formula; space group; functional; result
Hf₈C₄N₃; C2/m; r2SCAN; "mean Bader effective charge Q_B of Hf 1.85 e; mean Bader effective charge Q_B of C -2.22 e; mean Bader effective charge Q_B of N -1.97 e"
Ti₁₂Bi₁₅CaO₄₈; P1; HSE06; "max abs(m) in O atomic spheres 0.19 μ_B; max abs(m) in Bi atomic spheres 0.10 μ_B"
In₂Cu₅Mg; P4/mmm; r2SCAN; "abs. cross section per particle volume (small sphere in water, 400–700 nm) 17 μm²/μm³; abs. cross section per particle volume (small sphere in water, 700–1350 nm) 4.6 μm²/μm³"
Rb2Pb2AsP; P3m1; r2SCAN+rVV10; energy separation ΔE to the next valence band 0.38 eV